## Co₃Al₂B₂ (Cmmm, #65)
PBEsol results
D(E) averaged from about 0.2 eV below to about 0.2 eV above EF: 0.646 states/eV per atom